DFT results

Within GGA-PBEsol, Y2Pd12BiP [I4/mmm] is found to have an electronic DOS in a window of about ±0.4 eV centered on the Fermi energy of 0.460 states/eV per atom.